Task: estimate the r2SCAN+rVV10 result for stibnite antimony sulfide (Pnma).
Answer: nearest-neighbour Sb–S distance 2.46 Å

Q: What does HSE06 give for the point defect V_Te in tetragonal Hg2Cd2ZnTe5 (I-4m2) (2c site (0, 0.5, 0.25))?
A: The (2+/0) CTL above the VBM is 0.59 eV and the (2+/0) CTL below the CBM is 0.28 eV.

Task: estimate the r2SCAN+rVV10 result for the (10-10) facet of hexagonal Sc2BiSb (P63/mmc) (terminated by Bi (out of Sc2Bi) over 2 Sc (out of Sc2Bi) and 2 Sb).
Answer: isotropic part of the surface stress tensor (positive for tension) 0.5 N/m

Task: estimate the r2SCAN with HSE06 band edges result for the point defect H_i in tetragonal lithium cyanamide (I4/mmm).
Answer: (+/-) CTL above the VBM 2.78 eV and (+/-) CTL below the CBM 2.11 eV

Task: estimate the r2SCAN result for the (0 0 1) facet of monoclinic WMo3 (C2/m) (terminated by Mo over Mo, Mo, W, Mo, W, Mo, Mo, Mo, Mo and W).
Answer: isotropic part of the surface stress tensor (positive for tension) 3.2 N/m

Task: estimate the r2SCAN result for orthorhombic CaLaTi2O6 (Pmn21).
Answer: nearest-neighbour Ti–O distance 1.98 Å, nearest-neighbour Ca–O distance 2.39 Å and nearest-neighbour La–O distance 2.43 Å

Q: What does r2SCAN+rVV10 with HSE06 band edges give for a Sm substitutional on Ag in kesterite Ag₂ZnSnTe₄ (2c site (0, 0.5, 0.25), most favorable growth conditions for this defect) (remark: further charges may be stable)?
A: The formation energy for E_F in the middle of the band gap is 2.66 eV.

Task: estimate the HSE06 result for the point defect V_O in monoclinic AgPtO2 (P2/m) (Wyckoff position 2m (0.27, 0, 0.37)).
Answer: acceptor ionization energy (0/-) 0.83 eV, (0/-) CTL below the CBM 0.83 eV, (-/2-) CTL above the VBM 1.55 eV and (-/2-) CTL below the CBM 0.11 eV

Task: estimate the r2SCAN+rVV10 result for the (101) surface of Ba2Sb (I4/mmm) (ending in Ba over Sb).
Answer: workfunction 2.23 eV

Task: estimate the DD-RSH-CAM result for the point defect Mg_Sc in wolframite-type scandium niobate (remark: further charges may be stable).
Answer: (3+/0) CTL above the VBM 1.56 eV, (3+/0) CTL below the CBM 4.75 eV, acceptor ionization energy (0/-) 1.86 eV and (0/-) CTL below the CBM 4.45 eV

Q: What does r2SCAN+rVV10 with HSE06 band edges give for the point defect Zn_Mg in α-magnesium bismuthide (2d (1/3, 2/3, z) with z = 0.37, growth limit where the defect's ΔH_f is lowest)?
A: The formation energy at the VBM for charge state 0 is 0.19 eV.

Task: estimate the r2SCAN result for a random mixed crystal of Cr2Ga0.75Al0.25C (P63/mmc).
Answer: E_f -0.10 eV/atom

Task: estimate the HSE06 result for a random mixed crystal of Ag0.25Cu0.75AlS2 (I-42d).
Answer: theoretical energy band gap 3.06 eV

Task: estimate the r2SCAN with HSE06 band edges result for the point defect Pm_K in rhombohedral K2Ge(IO3)6 (R-3) (assuming phase equilibrium with the bulk decomposition products) (remark: further charges may be stable).
Answer: formation energy for E_F in the middle of the band gap 2.50 eV

Q: What does r2SCAN give for the (0 0 1) facet of orthorhombic YCoSn (Pnma) (terminated by Y over Sn)?
A: The workfunction is 2.30 eV.

Task: estimate the r2SCAN+rVV10 result for the (1 0 3) facet of tetragonal Sr4Bi2O (I4/mmm) (terminated by half a layer of Sr over Bi, from the bulk band edges).
Answer: electron affinity (EA) 0.95 eV

Q: What does HSE06 give for the (100) surface of MgZn2S3 (Imm2) (ending in MgZn2S3 over MgZn2S3, from the bulk band edges)?
A: The electron affinity (EA) is 3.18 eV.

Task: estimate the DD-RSH-CAM result for the point defect Zn_i in h-boron nitride.
Answer: spectral width of the emission at T = 300 K (e⁻ capture, initial q = +2) 0.71 eV

Task: estimate the r2SCAN+U result for the (0 1 0) facet of monoclinic Ag2VO(P2O7) (P21/c) (terminated by O over Ag).
Answer: E_surf 0.31 J/m^2

Task: estimate the r2SCAN result for the (1 0 0) facet of orthorhombic dysprosium aluminate (Pnma) (terminated by 2 O over Dy) (remark: 4f levels left out).
Answer: filled surface-state level above E_v 0.53 eV, energy separation of unfilled surface states below the conduction-band bottom 1.78 eV and isotropic part of the surface stress tensor (positive for tension) 1.6 N/m

Task: estimate the HSE06 result for Al on Zr's site next to Ge on Zr's site in monoclinic ZrO2 (P21/c) (remark: the host may rearrange around Al_Zr–Ge_Zr(+1)).
Answer: (+/0) CTL above the VBM 0.72 eV and donor ionization energy (+/0) 4.49 eV

Q: What does r2SCAN+rVV10 give for Rb2H4TeO6 (C2/c)?
A: The monolayer electron affinity χ is 1.84 eV, the vertical distance between the top and bottom atoms of a layer is 4.06 Å, the interlayer spacing in the crystal is 4.47 Å and the shortest interatomic distance between layers is 1.67 Å.

Q: What does r2SCAN+rVV10 give for As2S3 (P21/c)?
A: The vertical distance between the top and bottom atoms of a layer is 2.55 Å, the interlayer spacing in the crystal is 4.82 Å and the shortest interatomic distance between layers is 3.28 Å.

Q: What does r2SCAN give for a dilute Ge solute in Bi2Ir2O7 (Fd-3m) (remark: it replaces Bi)?
A: The E_sol at the solubility limit is 0.70 eV and the ΔV on adding the solute is -1.5 Å³ per solute atom.